DFT results

MgAl (space group R-3m), (10-10) surface, 6.2 Å film / DFT (PBE) / surface formation energy: 0.75 J m⁻²